| compound | symmetry | system | experiment | method | result |
|---|---|---|---|---|---|
| monoclinic GaYTeO6 | No. 4 | - | - | r2SCAN | calculated smallest direct band-gap energy Eg,dir 2.94 eV |
| triclinic NaLiLu2N8O24 | No. 1 | - | - | HSE06 | calculated smallest direct band-gap energy Eg,dir 5.19 eV; ρ 3.16 g/cc; energy relative to the most stable decomposition products -5 meV per atom |
| triclinic Ti2NaGe2NOF18 | No. 1 | - | - | HSE06 | calculated smallest direct band-gap energy Eg,dir 4.97 eV |
| monoclinic CuLa3O5 | No. 11 | - | - | r²SCAN+rVV10 | calculated smallest direct band-gap energy Eg,dir 3.03 eV |
| monoclinic FeCoBa4N4 | No. 11 | - | - | r2SCAN | calculated smallest direct band-gap energy Eg,dir 0.25 eV |
| rhombohedral As9F | No. 146 | - | - | HSE06 | calculated smallest direct band-gap energy Eg,dir 2.17 eV |
| monoclinic YGeO3 | No. 14 | - | - | r2SCAN | calculated smallest direct band-gap energy Eg,dir 4.29 eV |
| Ag2CuAsO4 | P1 | - | - | HSE06 | calculated smallest direct band-gap energy Eg,dir 1.67 eV |
| GeAs2S5 | P-1 | - | - | r²SCAN+rVV10 | calculated smallest direct band-gap energy Eg,dir 2.11 eV |
| CsSrSi2NH6F22 | P1 | - | - | HSE06 | calculated smallest direct band-gap energy Eg,dir 6.95 eV |
| monoclinic Ag2Se | No. 12 | NSP calculation | Ag2Se (P212121): band gap = 0.07 eV (approximate), density = 8 g/cm³ | HSE06 | calculated smallest direct band-gap energy Eg,dir 2.21 eV; ρ 6.22 g/cc |
| monoclinic FeBiO3 | No. 9 | - | - | HSE06 | calculated smallest direct band-gap energy Eg,dir 3.26 eV |
| Cs2Sn2Se3 | P213 | - | - | rev-vdW-DF2 | calculated smallest direct band-gap energy Eg,dir 1.66 eV |
| tetragonal Cu2AgAsS4 | No. 121 | - | - | HSE06 | calculated smallest direct band-gap energy Eg,dir 1.46 eV; bandgap calculated with spin–orbit coupling (SOC) 1.45 eV; ρ 4.60 g/cc; energy relative to the most stable decomposition products 0 meV per atom |
| orthorhombic Ba3Pb2B3O9Cl | No. 20 | - | - | r2SCAN | calculated smallest direct band-gap energy Eg,dir 3.85 eV |
| rhombohedral WMn3O6 | No. 146 | - | - | r²SCAN+U | calculated smallest direct band-gap energy Eg,dir 2.23 eV |
| orthorhombic FeBaN2 | No. 64 | - | - | HSE06 | calculated smallest direct band-gap energy Eg,dir 1.75 eV |
| tetragonal CoSiO4 | No. 82 | - | - | HSE06 | calculated smallest direct band-gap energy Eg,dir 2.51 eV |
| orthorhombic GeSe2 | No. 72 | - | GeSe2 (P21/c): band gap = 2.5 eV (crystalline) | r²SCAN+rVV10 | calculated smallest direct band-gap energy Eg,dir 1.26 eV |
| alpha-Li2O | - | - | - | HSE06 | calculated smallest direct band-gap energy Eg,dir 7.16 eV |
| monoclinic Zr2HfN4 | No. 12 | - | - | r2SCAN | calculated smallest direct band-gap energy Eg,dir 1.18 eV |
| BiS2 | Cmc21 | - | - | HSE06 | calculated smallest direct band-gap energy Eg,dir 1.52 eV |
| tetragonal ZrK2Rb2Po4 | No. 142 | - | - | r2SCAN | calculated smallest direct band-gap energy Eg,dir 1.08 eV |
| orthorhombic HfP2S6 | No. 43 | - | - | HSE06 | calculated smallest direct band-gap energy Eg,dir 3.38 eV |